Computed values

Crystal & Symmetry & Functional & Remark & Energy of mixing ΔE_mix (reference states: Cd5S2Te3 and Zn5S2Te3, both in space group Imm2) [meV/atom] \\
\hline
ordered Zn0.6Cd0.4S0.4Te0.6 & Cm & LDA & doubtful: it includes the strain energy of another functional's geometry & 4.235 \\